Calculated properties

ZnCuSSe (P3m1), +2% equibiaxial strain in (10-10) / PBE / calculated band gap 0.00 eV
Pt3PdSiGe3 (Pm), (010) plane strained biaxially by +1.6%, remaining dimensions unchanged / PBE+rVV10L / calculated band gap 0.00 eV
Ti2N2ClBr (Pmm2), (001) plane strained biaxially by +1.5%, remaining dimensions unchanged / HSE06 / calculated band gap 1.47 eV
alpha-Bi2SeO5 (Aem2), +1.6% equibiaxial strain in (001) / PBE0 (remark: doubtful: the step to a band edge, which was taken from another method's bands, may not hold here) / calculated band gap 4.72 eV
NbTaLi2O6 (R3), (0001) plane strained biaxially by +1.6%, remaining dimensions unchanged / PBEsol / calculated band gap 3.50 eV
ZrAl2MgO6 (R32), at a pressure of 6 GPa / MS2 / calculated band gap 4.09 eV
Sn6C5Ge (P3m1), at a pressure of 4.5 GPa / r2SCAN / calculated band gap 0.00 eV
fluorite-type CoSi2 (Fm-3m), -4.5% biaxial strain in the (001) plane, other dimensions held / AM05 / calculated band gap 0.00 eV